| Formula | Symmetry | Case | Functional | Result |
|---|---|---|---|---|
| Sc₄ZnMgSe₈ | F4̄3m | - | B3LYP | calculated smallest direct gap 1.855 eV |
| Mg4SSe3 | Amm2 | +3.6% biaxial strain in the (001) plane | HSE06 hybrid DFT | calculated band gap 3.42 eV |
| CsKNa2Te2 | I-4m2 | - | r2SCAN meta-GGA | formation energy -1.21 eV per atom |
| Pt₃ScGe | P4mm | - | r2SCAN meta-GGA | volume 18.1 Å³ per atom |
| WMo2Se4Te2 | P-6m2 | - | r2SCAN+D3(BJ) | lattice constant a 3.377 Å; lattice constant c 20.67 Å; density 7.704 g/cm³; mean distance to the nearest neighbour 2.595 Å |
| Ge₃S₂Te₄ | P3m1 | P = 2 GPa | rev-vdW-DF2 | calculated band gap 0.00 eV |
| B₆AlSb₆As | R3m | P = 2 GPa | r2SCAN meta-GGA | calculated band gap 0.00 eV |
| Pd₂Yb | Fd3̄m | - | TPSS | density of states within about 0.2 eV of the Fermi level 0.628 states/eV per atom |
| PbSnLa₄O₁₀ | P2/m | uniaxially strained by +3% along [010] | r2SCAN+rVV10 | volume 13.9 Å³ per atom |
| AuCuAg₁₂ | Cmmm | uniaxially strained by +1% along [100] | GFN1-xTB (tight binding) | energy relative to the unstrained cell 0.179 meV/atom; uniaxial stress, positive in tension 0.432 GPa |
| CrNb₃C₂N₂ | P3m1 | ferromagnetic (101̄0) sheets with alternating magnetization | DFT (PBEsol) | density of states within about 0.4 eV of the Fermi level 0.522 states/eV per atom; largest spin moment on one atom 0.789 μB; energy relative to the ferromagnetic start -36.14 meV per Cr atom |
| ZnAg₂Br₂I₂ | P1 | - | DFT (PBEsol) | mean electron effective mass 0.23 electron masses |